Computed values

Tin diffusion by exchange with a vacancy in NiSi (nickel monosilicide) (space group Pnma) (Si sublattice, paired with V_Si, lattice parameters b < a < c) was studied in optB86b-vdW on r2SCAN geometries (remark: not checked against measurements; an upper bound; activation energies built on it missed their lab check), where its migration barrier E_m (∥ [010]) equals 1.49 eV, its upper bound on the 3D migration barrier equals 1.71 eV and its energy of the highest solute–vacancy exchange transition state above the lowest-energy solute–vacancy pair equals 0.57 eV.
Lithium diffusion by exchange with a vacancy in TiAl3 (titanium trialuminide) (space group I4/mmm) (substituting for Al, as a complex with a vacant Al site) was studied in optB86b-vdW on r2SCAN geometries (remark: not checked against measurements; an upper bound; activation energies built on it missed their lab check), where its in-plane migration barrier, (001) plane equals 1.17 eV, its upper bound on the 3D migration barrier equals 1.49 eV and its energy of the highest solute–vacancy exchange transition state above the lowest-energy solute–vacancy pair equals 0.88 eV.
Within PBEsol on r2SCAN geometries, sodium diffusion by exchange with a vacancy in CuAl2 (copper dialuminide) (space group I4/mcm) (substituting for Al, as a complex with a vacant Al site) (remark: not checked against measurements; an upper bound; activation energies built on it missed their lab check) is found to have an in-plane migration barrier, (110) plane of 1.45 eV, an upper bound on the 3D migration barrier of 1.77 eV and an energy of the highest solute–vacancy exchange transition state above the lowest-energy solute–vacancy pair of 0.96 eV.
Within GGA-PBEsol, the Si adatom on Si-terminated A15 Mo3Si(210) (bulk-truncated surface, most stable termination) (remark: the same calculation in r2SCAN missed its lab check on pure metals' adatoms; this ideal face wouldn't be stable in equilibrium) is found to have a migration energy E_m for motion along [001] of 1.84 eV and an activation energy for migration across [001] of 3.11 eV.
Iridium-vacancy-assisted migration of iridium-site cobalt in Ir (iridium) (path: the lowest for long-range travel) was studied in GGA-PBEsol, where its activation barrier for hopping equals 2.31 eV.
Copper diffusion by exchange with a vacancy in Mo2N (dimolybdenum nitride) (space group I4_1/amd) (substituting for Mo, as a complex with a vacant Mo site) was studied in RPBE on r2SCAN geometries (remark: not checked against measurements; the host's order may not be its lowest; the perfect host can distort, which makes this less sure; the ideal crystal is unstable in this method; activation energies built on it missed their lab check), where its migration barrier in all three dimensions equals 2.61 eV and its energy of the highest solute–vacancy exchange transition state above the lowest-energy solute–vacancy pair equals 0.03 eV.
Within r²SCAN, interstitial copper diffusion in polar orthorhombic hafnium oxide (space group Pca2_1) (path: the lowest for long-range travel along one line, charge +2) (remark: not checked against measurements) is found to have an activation barrier for hopping of 1.89 eV and a ΔV_m (> 0 if the migration barrier rises under compression) of 2.3 Å³.
Within RPBE, the lutetium self-interstitial in Al2Lu (space group Fd-3m) (remark: the same calculation in r2SCAN missed its lab check on diffusion in compounds; its lowest form is Lu on Al's site plus Al interstitial; a lower path may exist) is found to have an activation barrier for hopping of 1.62 eV, an E_a of diffusion including the defect formation energy, stoichiometric compound at 300 °C of 6.10 eV and a migration energy referenced to the lowest-energy metastable state on the migration path of 0.06 eV.
Within GGA-PBEsol, Ag migration by the vacancy mechanism in Mo (space group Im-3m) (path: the lowest for long-range travel, on Mo's site, paired with a vacancy of Mo) is found to have an activation barrier for hopping of 1.34 eV.
the Sc vacancy on Al-terminated L12 Al3Sc(110) (bulk-truncated surface, most stable termination) was studied in RPBE (remark: the same calculation in r2SCAN missed its lab check on pure metals' adatoms; a lower path may exist), where its migration energy E_m for motion along [001] equals 1.88 eV and its diffusion activation energy Q = E_f + E_m along [001], stoichiometric crystal at 300 °C equals 2.88 eV.
Within r²SCAN, Os_Al-V_Al pair in Os2Al3 (space group I4/mmm) (remark: this method missed its lab check on diffusion in compounds; its lowest form is Os vacancy plus 2 × Os on Al's site; uses lower magnetic states in which it wasn't relaxed) is found to have an activation energy for migration within the ab plane of 1.63 eV, a basal-plane diffusion activation energy Q, E_f + E_m, stoichiometric composition at 300 °C of 4.91 eV and an E_TS for migration within the ab plane, with the unreconstructed defect as the energy zero of 1.09 eV.
Gallium-vacancy-assisted migration of gallium-site zinc in monoclinic gallium oxide (path: the lowest for long-range travel along one line, charge -4) was studied in r²SCAN (remark: the pair may not be bound; not checked against measurements), where its activation barrier for hopping equals 2.09 eV.